Simulation summary

| formula | system | method | remark | initial-state Al 2p binding-energy shift from the perfect crystal (one atom 2.7 Å from the defect's centre) [eV] | initial-state Al 2p binding-energy shift from the perfect crystal (one atom 2.9 Å from the defect's centre) [eV] | initial-state Al 2p binding-energy shift from the perfect crystal (one atom 3.6 Å from the defect's centre, the lower in value of 2 sorts there) [eV] | initial-state Al 2p binding-energy shift from the perfect crystal (one atom 3.6 Å from the defect's centre, the higher in value of 2 sorts there) [eV] | initial-state Al 2p binding-energy shift from the perfect crystal (one atom 4.5 Å from the defect's centre) [eV] |
|---|---|---|---|---|---|---|---|---|
| α-alumina | (Mg$_{Al}$ + Zr$_{Al}$) complex, net charge 0 e | DFT (r2SCAN) | such values missed their lab check, which had only other elements | -0.12 | 0.08 | -0.16 | -0.10 | -0.21 |